Relaxed structures from a DFT study of HI adsorbed on Si-terminated Mo3Si(110) precovered with 6.7 I per nm²

They can include metastable forms and reference structures, such as a clean host or a free molecule. Learned potentials proposed many of the starting structures, and made any amorphous part.

A slab (HI10Mo48Si24), relaxed in rev-vdW-DF2 with the first 32 atoms held:
83
Lattice="11.9807 0 0 -3.9936 11.2955 0 0 0 25" pbc="T T F"
Si 5.99 0 6
Si 9.984 1.412 6
Si 1.997 2.824 6
Si 5.99 4.236 6
Si -1.997 5.648 6
Si 1.997 7.06 6
Si 5.99 8.472 6
Si -1.997 9.884 6
Mo 0.499 0.706 6.865
Mo 3.494 0.706 6.865
Mo -0.499 3.53 6.865
Mo 8.486 3.53 6.865
Mo 4.493 6.354 6.865
Mo 7.488 6.354 6.865
Mo 0.499 9.178 6.865
Mo 3.494 9.178 6.865
Mo 7.987 0.706 7.729
Mo 5.99 2.118 7.729
Mo 3.994 3.53 7.729
Mo 1.997 4.942 7.729
Mo 0 6.354 7.729
Mo -1.997 7.766 7.729
Mo 7.987 9.178 7.729
Mo 5.99 10.589 7.729
Mo 1.498 2.118 8.594
Mo 10.483 2.118 8.594
Mo 6.489 4.942 8.594
Mo 9.485 4.942 8.594
Mo 2.496 7.766 8.594
Mo 5.491 7.766 8.594
Mo -1.498 10.589 8.594
Mo 1.498 10.589 8.594
Si 3.996 1.418 9.427
Si 7.982 2.825 9.431
Si -0.013 4.234 9.445
Si 3.984 5.648 9.432
Si 7.995 7.061 9.43
Si -0.007 8.471 9.439
Si -3.99 11.294 9.434
Si 3.998 9.9 9.453
Mo 9.438 0.639 10.346
Mo 6.54 0.784 10.318
Mo 5.424 3.45 10.325
Mo 2.544 3.619 10.319
Mo 1.425 6.278 10.323
Mo -2.541 9.081 10.335
Mo 6.53 9.265 10.308
Mo -1.432 6.455 10.351
Mo 2.001 0.721 11.086
Mo 9.975 3.51 11.132
Mo 7.993 4.945 11.109
Mo 5.99 6.359 11.11
Mo 3.998 7.769 11.113
Mo 1.996 9.169 11.124
Mo 0.005 10.589 11.137
Mo -0.014 2.108 11.154
Mo 4.374 1.93 12.124
Mo 7.614 2.265 12.079
Mo 0.404 4.758 12.114
Mo 3.617 5.101 12.104
Mo 8.367 7.565 12.115
Mo 7.551 10.76 12.071
Mo -0.345 7.993 12.243
Mo 4.416 10.451 12.15
Si 6.003 0.063 12.699
Si 2.014 2.865 12.693
Si 5.932 4.235 12.678
Si -1.994 5.689 12.693
Si 1.979 7.043 12.686
Si 5.997 8.542 12.701
Si -1.999 9.876 12.671
Si 9.922 1.34 12.862
I -3.283 10.822 14.681
I 3.499 2.08 14.83
I 7.217 3.33 14.752
I -0.636 4.825 14.763
I 3.226 6.095 14.815
I 7.237 7.424 14.789
I 3.211 10.393 14.813
I -0.191 8.442 14.984
I 10.065 1.452 15.644
H -0.049 2.39 17.048
I 1.092 3.09 18.035

A slab (HI10Mo48Si24), relaxed in rev-vdW-DF2 with the first 32 atoms held:
83
Lattice="11.9807 0 0 -3.9936 11.2955 0 0 0 25" pbc="T T F"
Si 5.99 0 6
Si 9.984 1.412 6
Si 1.997 2.824 6
Si 5.99 4.236 6
Si -1.997 5.648 6
Si 1.997 7.06 6
Si 5.99 8.472 6
Si -1.997 9.884 6
Mo 0.499 0.706 6.865
Mo 3.494 0.706 6.865
Mo -0.499 3.53 6.865
Mo 8.486 3.53 6.865
Mo 4.493 6.354 6.865
Mo 7.488 6.354 6.865
Mo 0.499 9.178 6.865
Mo 3.494 9.178 6.865
Mo 7.987 0.706 7.729
Mo 5.99 2.118 7.729
Mo 3.994 3.53 7.729
Mo 1.997 4.942 7.729
Mo 0 6.354 7.729
Mo -1.997 7.766 7.729
Mo 7.987 9.178 7.729
Mo 5.99 10.589 7.729
Mo 1.498 2.118 8.594
Mo 10.483 2.118 8.594
Mo 6.489 4.942 8.594
Mo 9.485 4.942 8.594
Mo 2.496 7.766 8.594
Mo 5.491 7.766 8.594
Mo -1.498 10.589 8.594
Mo 1.498 10.589 8.594
Si 3.996 1.418 9.429
Si 7.982 2.825 9.43
Si -0.013 4.235 9.444
Si 3.984 5.648 9.433
Si 7.995 7.061 9.43
Si -0.006 8.472 9.439
Si -3.99 11.294 9.435
Si 3.998 9.9 9.453
Mo 9.438 0.639 10.346
Mo 6.539 0.783 10.318
Mo 5.422 3.449 10.325
Mo 2.543 3.619 10.316
Mo 1.425 6.279 10.321
Mo -1.431 6.455 10.349
Mo -2.541 9.08 10.336
Mo 6.53 9.265 10.311
Mo 2 0.721 11.088
Mo 9.976 3.511 11.133
Mo 7.994 4.945 11.108
Mo 5.99 6.359 11.109
Mo 3.999 7.77 11.113
Mo 1.996 9.17 11.125
Mo 0.004 10.589 11.138
Mo -0.015 2.108 11.154
Mo 4.372 1.931 12.129
Mo 7.613 2.267 12.076
Mo 0.404 4.756 12.114
Mo 3.615 5.099 12.103
Mo 8.369 7.56 12.116
Mo 7.549 10.761 12.073
Mo -0.344 7.992 12.242
Mo 4.417 10.453 12.152
Si 6.003 0.062 12.699
Si 2.016 2.867 12.69
Si 5.931 4.236 12.675
Si -1.987 5.688 12.693
Si 1.979 7.043 12.685
Si 5.998 8.54 12.705
Si -2 9.874 12.671
Si 9.919 1.345 12.866
I 7.215 3.319 14.739
I -3.285 10.813 14.682
I 3.491 2.079 14.848
I -0.59 4.824 14.76
I 3.244 6.111 14.812
I 7.236 7.414 14.787
I 3.215 10.401 14.815
I -0.2 8.443 14.983
I 10.091 1.487 15.648
H 9.468 3.473 17.25
I 9.017 4.786 18.15

A slab (HI10Mo48Si24), relaxed in rev-vdW-DF2 with the first 32 atoms held:
83
Lattice="11.9807 0 0 -3.9936 11.2955 0 0 0 25" pbc="T T F"
Si 5.99 0 6
Si 9.984 1.412 6
Si 1.997 2.824 6
Si 5.99 4.236 6
Si -1.997 5.648 6
Si 1.997 7.06 6
Si 5.99 8.472 6
Si -1.997 9.884 6
Mo 0.499 0.706 6.865
Mo 3.494 0.706 6.865
Mo -0.499 3.53 6.865
Mo 8.486 3.53 6.865
Mo 4.493 6.354 6.865
Mo 7.488 6.354 6.865
Mo 0.499 9.178 6.865
Mo 3.494 9.178 6.865
Mo 7.987 0.706 7.729
Mo 5.99 2.118 7.729
Mo 3.994 3.53 7.729
Mo 1.997 4.942 7.729
Mo 0 6.354 7.729
Mo -1.997 7.766 7.729
Mo 7.987 9.178 7.729
Mo 5.99 10.589 7.729
Mo 1.498 2.118 8.594
Mo 10.483 2.118 8.594
Mo 6.489 4.942 8.594
Mo 9.485 4.942 8.594
Mo 2.496 7.766 8.594
Mo 5.491 7.766 8.594
Mo -1.498 10.589 8.594
Mo 1.498 10.589 8.594
Si 3.997 1.418 9.429
Si 7.981 2.825 9.431
Si -0.012 4.234 9.446
Si 3.984 5.648 9.433
Si 7.995 7.061 9.429
Si -0.007 8.472 9.438
Si -3.989 11.293 9.434
Si 3.997 9.9 9.453
Mo 9.439 0.639 10.346
Mo 6.54 0.784 10.323
Mo 5.423 3.45 10.325
Mo 2.543 3.619 10.317
Mo 1.425 6.278 10.322
Mo -1.431 6.454 10.347
Mo -2.54 9.08 10.335
Mo 6.53 9.264 10.31
Mo 2 0.721 11.087
Mo 9.977 3.51 11.134
Mo 7.994 4.944 11.109
Mo 5.99 6.359 11.109
Mo 3.999 7.769 11.112
Mo 1.994 9.167 11.123
Mo 0.002 10.589 11.138
Mo -0.015 2.108 11.154
Mo 4.37 1.936 12.127
Mo 7.618 2.271 12.081
Mo 0.404 4.76 12.117
Mo 3.615 5.1 12.104
Mo 8.368 7.556 12.112
Mo 4.42 10.453 12.148
Mo 7.55 10.759 12.072
Mo -0.346 7.99 12.242
Si 5.994 0.063 12.698
Si 2.016 2.868 12.691
Si 5.931 4.235 12.678
Si -1.986 5.689 12.691
Si 1.978 7.042 12.687
Si 5.998 8.541 12.704
Si -2 9.873 12.67
Si 9.92 1.336 12.866
I -3.288 10.813 14.681
I 3.492 2.077 14.848
I 7.216 3.322 14.752
I -0.609 4.812 14.77
I 3.252 6.124 14.812
I 7.258 7.416 14.774
I 3.182 10.406 14.8
I -0.203 8.439 14.983
I 10.098 1.498 15.651
H 5.735 10.649 17.003
I 5.357 9.351 17.97
